DFT results

[r2SCAN+rVV10 and r2SCAN] Ag2Al2STe3 [#5]: elastic constant C46 = -0.8 GPa
[r2SCAN+rVV10 and r2SCAN] orthorhombic potassium thioantimonate: elastic constant C11 = 32.0 GPa, elastic constant C12 = 15.5 GPa, elastic constant C13 = 10.3 GPa, elastic constant C22 = 31.2 GPa, elastic constant C23 = 7.3 GPa, elastic constant C33 = 44.7 GPa
[r2SCAN] ordered Ga0.75Al0.25N [#6]: elastic constant C46 = 0.6 GPa
[r2SCAN+rVV10 and r2SCAN] Ga2SSeTe [#9]: elastic constant C44 = 19.1 GPa, elastic constant C55 = 18.7 GPa, elastic constant C66 = 19.1 GPa, elastic constant C15 = -3.0 GPa, elastic constant C25 = 0.0 GPa, elastic constant C35 = -3.8 GPa
[r2SCAN] AlCu2GaS2Se2 [#5]: elastic constant C44 = 47.1 GPa, elastic constant C55 = 21.6 GPa, elastic constant C66 = 47.8 GPa, elastic constant C15 = 0.6 GPa, elastic constant C25 = -0.3 GPa, elastic constant C35 = -0.1 GPa
[r2SCAN+U and HSE06] Mg2FeRuO6 [R3]: elastic constant C15 = 5.3 GPa
[r2SCAN] InLa5S8 [#82]: elastic constant C11 = 119 GPa, elastic constant C12 = 34.8 GPa, elastic constant C13 = 39.8 GPa, elastic constant C33 = 132 GPa, elastic constant C44 = 27.6 GPa, elastic constant C66 = 17.9 GPa
[r2SCAN+rVV10 and r2SCAN] Se4Sn2Zn [#5]: elastic constant C46 = -0.2 GPa
[r2SCAN+rVV10 and r2SCAN] C3H5N5O3Zn [#9]: elastic constant C44 = 12.6 GPa, elastic constant C55 = 8.4 GPa, elastic constant C66 = 27.8 GPa, elastic constant C15 = 12.5 GPa, elastic constant C25 = 1.4 GPa, elastic constant C35 = 6.2 GPa
[r2SCAN+rVV10 and r2SCAN] Ge2P2S6 [#7]: elastic constant C44 = 16.0 GPa, elastic constant C55 = 14.9 GPa, elastic constant C66 = 10.9 GPa, elastic constant C15 = -3.2 GPa, elastic constant C25 = -1.3 GPa, elastic constant C35 = -10.6 GPa
[r2SCAN+U and PBEsol+U] MnSe4TiV [#8]: elastic constant C11 = 95.6 GPa, elastic constant C12 = 28.6 GPa, elastic constant C13 = 33.2 GPa, elastic constant C22 = 117 GPa, elastic constant C23 = 34.3 GPa, elastic constant C33 = 101 GPa
[r2SCAN] CuLa3S7Sn [#173]: elastic constant C11 = 108 GPa, elastic constant C12 = 34.5 GPa, elastic constant C13 = 47.9 GPa, elastic constant C33 = 59.5 GPa, elastic constant C44 = 32.9 GPa